Computed values

AuTaS2 (P63/mmc), 197Au Mössbauer spectrum by r2SCAN → quadrupole splitting (Au) -4.11 mm/s, field gradient Vzz (Au) -38.7 ×10²¹ V/m², field gradient's asymmetry (Au) 0.00